| crystal | method | remark | φBp [eV] |
|---|---|---|---|
| NiSr on amorphous Al2O3 | r²SCAN with HSE06 band edges | a learned potential made the glass; doubtful | 5.028 |